{"compound": "triclinic Cs₆Cd₆Te₁₁", "space_group": "#1", "method": "r2SCAN+rVV10", "bulk modulus B_0 [GPa]": 16}
{"compound": "cubic LiTaOsSn", "space_group": "#216", "method": "r2SCAN+rVV10", "ΔH_f [eV/atom]": -0.34}
{"compound": "zinc-blende cadmium(II) selenide", "system": "temperature: 300", "method": "PBEsol", "largest eigenvalue of the κ_l tensor at 300 K (Peierls–Boltzmann equation, DFT-PBEsol) [W m-1 K-1]": 8.59, "κ_l,avg (300 K, isotopically pure, BTE, PBEsol) [W m-1 K-1]": 8.92, "four-phonon scattering fraction for heat-carrying phonons at 300 K (BTE, PBEsol) [%]": 43.3, "mean free path at which the normalised cumulative κ_ph reaches 0.5 at 300 K in PBEsol BTE calculations [nm]": 198.6, "a-axis lattice thermal conductivity at 300 K (BTE, PBEsol) [W m-1 K-1]": 8.59, "PBEsol phonon thermal conductivity in the b direction at 300 K from Boltzmann transport theory [W m-1 K-1]": 8.59, "lab value": "CdSe (hexagonal, point group 6mm, P63mc): thermal conductivity 6.2 W/(m K) (single crystal, in the basal plane, 293 K)"}
{"compound": "Fe2Co7Al2B8", "space_group": "I-4m2", "method": "r²SCAN", "net magnetic moment μ [μB per atom]": 0.25}
{"compound": "hexagonal Sc₂NS", "space_group": "#194", "method": "r²SCAN", "average volume per atom [Å³/atom]": 14.3}
{"compound": "rhombohedral Zr₂S₃Cl", "space_group": "#166", "system": "start: PBEsol", "method": "G₀W₀@PBEsol", "quasiparticle residue Z_F at the Fermi surface in G₀W₀ starting from PBEsol": 0.63, "G0W0 band narrowing at the Fermi level (PBEsol starting point) [%]": -1, "occupied bandwidth from G₀W₀ on top of PBEsol [eV]": 0.81}
{"compound": "Sm2O2Te", "space_group": "I4/mmm", "method": "HSE06", "remark": "or more, without spin-orbit coupling", "maximum eigenvalue of the electron effective mass tensor at the HSE06 level [m_0]": 50}
{"compound": "monoclinic AlWO₄", "space_group": "#12", "system": "temperature: 300", "method": "Boltzmann equation in r2SCAN", "orientationally averaged κ_lat at 300 K from r2SCAN [W m-1 K-1]": 32.8, "lowest directional κ_L at 300 K (r2SCAN, phonon BTE) [W m-1 K-1]": 19.39, "ratio of κ_L in the most conductive direction to that in the least conductive at 300 K (Boltzmann transport, r²SCAN)": 2.32, "mean ratio of phonon line width to phonon frequency at 300 K (DFT-BTE, r2SCAN) [%]": 0.88, "proportion of κ_L due to wave-like phonon tunnelling at 300 K (Boltzmann equation, r2SCAN) [%]": 1.46}